[r2SCAN+D3(BJ)-ATM] Zr2N2O [No. 139]: mean electronic relative permittivity = 5.294, long-wavelength refractive index (mean over directions) = 2.301, birefringence (extraordinary less ordinary index) = -0.377
[DFT (r2SCAN)] Sc3ZnC [No. 221]: lowest optical phonon at the zone centre (negative if imaginary) = 117.7 cm⁻¹
[AM05] ScGaAl2N4 [No. 160] (remark: doubtful: it includes the strain energy of another functional's geometry): formation energy = -1.29 eV/atom
[DFT (r2SCAN)] Sc2HfAlC [No. 123]: volume = 17.9 Å³/atom
[DFT-PBEsol] ZrVC [No. 11]: lowest optical phonon at the zone centre (negative if imaginary) = 159.8 cm⁻¹
[r2SCAN+D4] Sr2NaO2Br [No. 166]: electron effective mass = 0.60 m_e
[mBEEF] Er2AsO2 [No. 139] (remark: doubtful: it includes the strain energy of another functional's geometry): formation energy = -2.60 eV/atom
[PBEsol+U+D3(BJ)-ATM] VAsO5 [P4/nmm], on the lattice of VPO5 (remark: without LO-TO splitting): highest zone-center phonon = 1017 cm-1
[hybrid DFT (HSE06)] B2Al4AsSb5 [No. 156], +6.75% shear deformation between [0001] and [1-100]: calculated smallest direct gap = 0.398 eV
[optB88-vdW] ordered Sn0.5Si0.5S2 [No. 82] (remark: doubtful: it relaxed to a cell whose proportions differ from the given one's by over 8%): calculated smallest direct gap = 1.730 eV
[vdW-DF2] WMo5N3 [No. 156]: volume = 12.9 Å³/atom
[DFT-PBEsol] Ta2Pd [P4/nmm]: density of states within about 0.2 eV of the Fermi level = 0.806 states/eV per atom